DFT (r2SCAN) predicts that Pt12RhFe3 in P4/mmm has a distance between the nearest iron and platinum atoms of 2.72 angstrom, a dNN(Pt–Pt) of 2.74 angstrom and a distance between the nearest rhodium and platinum atoms of 2.75 angstrom.